DFT results

## clean Cu(111) vs. amorphous SiO₂ with 4.1 OH/nm², initial uptake of HfCl4 after the inhibitor CF3COOH (100 Pa; a layer with a one-molecule gap in each cell wherever it stays), precursor pressure at the surface 10 Pa
transition-state theory on r2SCAN+rVV10 (no better than guessing on published processes) results
remark: this method missed its lab check on sticking probabilities; first steps on ideal surfaces, not a film's selectivity; one patch of a glass that a learned potential made; the limits are for a further step that takes 1 s or no time; the slab has a lower form; this approach missed its lab check on selectivity; uptake on Cu(111) is rough
lower limit of the common logarithm of the Cu(111)-to-SiO₂ uptake-rate ratio at 250 °C: -2.1
log10(uptake rate on Cu(111) / uptake rate on SiO₂) at 250 °C, upper limit: -0.3

## Al₀.₇₅Sc₀.₂₅N (wurtzite), In content 16.7% of cation sites, zero external stress, random alloy modelled by one Al₂₈Sc₁₂In₈N₄₈ SQS
HSE06 on r2SCAN+rVV10 geometries results
remark: this method missed its lab check
calculated bandgap (counting any defect levels): 3.95 eV

## 2H-MoS2 (space group P63/mmc), B on Mo's site
r2SCAN+rVV10 with HSE06 band edges results
remark: this method missed its lab check
(0/−1) charge transition level above the VBM: 0.43 eV
(0/−1) charge transition level below the CBM: 1.04 eV
(−1/−2) charge transition level above the VBM: 1.09 eV
(−1/−2) charge transition level below the CBM: 0.39 eV

## a-HfO₂ (6.7 OH/nm²), HfI4 adsorbed on a full inhibitor layer of butylphosphonic acid (bound by BuPO3H2 + OH* → PC4H10O3* + H2O; 3.3 per nm²), 1.19 nm² surface unit cell
transition-state theory on HSE06-D3(BJ)//r2SCAN+rVV10 results
remark: not checked against measurements; one patch of a glass that a learned potential made; with estimated vibrations
Arrhenius Ea for molecular desorption at 250 °C: 0.73 eV
common logarithm of k_des in s⁻¹ for the molecularly adsorbed species leaving intact at 150 °C: 9.0
common logarithm of k_des in s⁻¹ for the molecularly adsorbed species leaving intact at 250 °C: 10.7
common logarithm of k_des in s⁻¹ for the molecularly adsorbed species leaving intact at 350 °C: 11.8

## gas-phase electron–TaClBr₂ collision process yielding the TaClBr⁺ fragment ion, a neutral Br atom and 2 free electrons
ωB97M-V//ωB97X-D3(BJ) results
remark: not checked against measurements; a ground state's spin is unsure
thermochemical onset at 0 K: 11.69 eV

## CrGa₄ (space group No. 229), r2SCAN lattice parameters and atomic positions
LAK + Boltzmann transport with a constant mean free path results
remark: not checked against measurements
transverse ordinary magnetoresistance Δρ/ρ0 (three-axis mean, B × mean free path = 100 T·nm): 3.0 %
transverse ordinary magnetoresistance Δρ/ρ0 (three-axis mean, B × mean free path = 1000 T·nm): 140 %
orbital Δρ/ρ (B ∥ I, three-axis average, Bℓ = 100 T nm): 0.98 %
orbital Δρ/ρ (B ∥ I, three-axis average, Bℓ = 1000 T nm): 12 %

## Mg₃Pd (space group No. 194), r2SCAN lattice parameters and atomic positions
r2SCAN+SOC + Boltzmann transport with a constant mean free path results
remark: the same calculation in r2SCAN missed its lab check; a component's sign depends on the scattering that is assumed
weak-field ordinary Hall coefficient at 295 K with the magnetic field along the a axis: -0.445 ×10⁻¹⁰ m³/C
low-field ordinary Hall coefficient RH at 295 K for B ∥ c: 0.745 ×10⁻¹⁰ m³/C
direction-averaged ordinary low-field Hall coefficient RH at 295 K (negative for electrons): -0.048 ×10⁻¹⁰ m³/C

## second transition state in the aqueous cleavage of the Si-Cl bond of SiH2(SiH3)-Cl (a cluster model of silicon after a halogen's etch) by acid hydrolysis with H3O⁺, 3 further explicit waters, etchant at 1 mol/L, associative path; at this point: Si-Cl breaks and H transfer
B3LYP-D4/C-PCM results
Si-Cl bond distance (bond to the leaving group): 2.888 Å
magnitude of the imaginary wavenumber: 538 cm⁻¹

## Ru(0001), with a quarter layer of O in hcp hollows (2×2), F atom (bonded to 3 Ru of the surface) of reacted NF3 (split into FN (on Ru) and 2 × F (on Ru)), coverage 0.99 per nm²
r2SCAN ΔSCF on r2SCAN+rVV10 geometries results
remark: its lab check passed, but had no case like this; other products may be lower
F 1s core-electron binding energy (CEBE) from EF on a scale anchored to one measured line: 683.00 eV

## Ni₂VAl (space group No. 225), r2SCAN lattice parameters and atomic positions
LAK results
remark: the lattice has imaginary phonons at 295 K in one or more functionals
vF (Fermi-surface average): 2.95 ×10⁵ m/s

## In-Ga-Zn oxide (amorphous, 1:3:2 metal atomic ratio), O atom (bonded to 1 Ga and 3 Zn; 3.46 Å from the defect) at interstitial H (charge -1; as a hydroxyl; nearest metals Ga at 2.4 Å, Zn at 2.6 Å, In at 2.9 Å, Zn at 3.0 Å and Zn at 3.0 Å)
LAK on r2SCAN geometries results
remark: such values missed their lab check; a learned potential made the glass; metals trap two of the electrons, and in HSE06 such forms are almost never as stable as charge +1; includes a lasting rearrangement of the glass
¹⁷O quadrupolar coupling constant C_Q: 2.18 MHz

## Al-terminated θ-CuAl2(100) under a thin melt-quenched SiO2 layer, 39 at./nm² overlayer, 2-sample average, terminating plane 1.09 Å above the next (Al) plane as cut, in-plane cell area 115 Å²
r2SCAN results
remark: a learned potential made the layer; the bare face reconstructs in this cell
mean interatomic distance of bonded Al–O pairs linking added atoms and substrate: 1.83 Å
mean interatomic distance of bonded Al–Si pairs linking added atoms and substrate: 2.58 Å